Simulation summary

lithium dysprosium selenide (LiDySe₂) (space group R-3m) by DFT-r2SCAN => electron band mass 0.44 m0
vanadium molybdenum sulfide (VMo₂S₄) (space group C2/c) by DFT-r2SCAN => electron band mass 2.80 m0
lithium titanium pyrophosphate (space group P2₁) by r2SCAN+U => electron band mass 17.00 m0
CaSn3Te4 (space group Cmmm) by r2SCAN+rVV10 => electron band mass 0.15 m0
AgHgBrF₂ (space group P2₁/m) by r2SCAN+rVV10 => electron band mass 0.34 m0
cesium gold chloride (Cs₂AuCl) (space group Cmcm) by r2SCAN+rVV10 => electron band mass 0.73 m0
Cs3RbNa2As2 (space group P3m1) by r2SCAN+rVV10 => electron band mass 0.19 m0
C8H20Br4N2Pb (space group P21/c) by r2SCAN+rVV10 => electron band mass 0.45 m0
MgHPO₃·6H₂O (space group R3) by r2SCAN+rVV10 => electron band mass 0.77 m0
LaYO₂I₂ (space group P4mm) by r2SCAN+rVV10 => electron band mass 1.10 m0
ZnF2 (space group Pa-3) by DFT-r2SCAN => electron band mass 0.43 m0
barium monoferrite (BaFe₂S₄) by DFT-r2SCAN => electron band mass 3.00 m0
orthorhombic europium(II) orthosilicate by DFT-r2SCAN => electron band mass 0.46 m0
KFeCrF6 (space group C2/c) by r2SCAN+U => electron band mass 30.00 m0
K5IO6 (space group C2/m) by DFT-r2SCAN => electron band mass 0.54 m0
chromium titanium oxide (CrTiO₃) (space group P1) by r2SCAN+U => electron band mass 4.50 m0
LaGaTeO₆ (space group P-31c) by DFT-r2SCAN => electron band mass 0.62 m0
perovskite SrBiO₃ by DFT-r2SCAN => electron band mass 0.39 m0
radium strontium selenide (Ra₃SrSe₄) (space group Cmmm) by r2SCAN+rVV10 => electron band mass 0.46 m0
barium mercury osmium oxide (BaHgOsO₆) (space group C2) by DFT-r2SCAN => electron band mass 9.50 m0
silver copper zinc chloride (Ag₂CuZnCl₆) (space group P1) by DFT-r2SCAN => electron band mass 5.70 m0
CsRbAsH (space group Cm) by r2SCAN+rVV10 => electron band mass 0.29 m0
magnesium chromium vanadium oxide (Mg₂CrV₃O₁₁) (space group P-1) by r2SCAN+U => electron band mass 6.60 m0
Li2ScSbSe4 (space group P2/m) by DFT-r2SCAN => electron band mass 0.84 m0
strontium scandium gallium sulfide (Sr₂ScGaS₅) (space group Cmc2₁) by DFT-r2SCAN => electron band mass 0.68 m0
rubidium potassium beryllium iodide (RbKBeI₄) (space group P2₁/m) by r2SCAN+rVV10 => electron band mass 0.41 m0
BaVS3 (space group Cmc21) by DFT-r2SCAN => electron band mass 4.10 m0
Sr₃AlSbO₇ (space group I4mm) by DFT-r2SCAN => electron band mass 0.59 m0
Mg2NF (space group R-3m) by DFT-r2SCAN => electron band mass 0.34 m0
rubidium neodymium neptunium sulfide (Rb₂Nd₂NpS₆) (space group C2/m) by r2SCAN+rVV10 => electron band mass 4.30 m0
double perovskite Cs2NaFeCl6 (space group Fm-3m) by r2SCAN+U+rVV10 => electron band mass 19.00 m0
AlHBr4 (space group C2/c) by r2SCAN+rVV10 => electron band mass 1.70 m0